DFT results

gas-phase reaction Cd(OtBu)2 → Cd(OH)(OtBu) + Me2C=CH2 by ωB97M(2)//PBE0-D3(BJ) (remark: not checked against measurements) => ΔH_rxn at 298 K 65.3 kJ/mol